Within LAK on r2SCAN geometries, an O atom (bonded to 2 Ga and 1 Zn; 3.37 Å from the defect) at interstitial H (charge -1; as H on metal; nearest metals Zn at 1.7 Å, Zn at 1.8 Å, In at 3.1 Å, In at 3.4 Å and Zn at 3.7 Å) in reduced-density amorphous InGaZnO4 (ρ = 5.24 g cm⁻³) (remark: such values missed their lab check; a learned potential made the glass; the structure isn't a minimum in HSE06; usually not the lowest form at this charge; includes a lasting rearrangement of the glass) is found to have a C_Q(¹⁷O) of 4.96 MHz.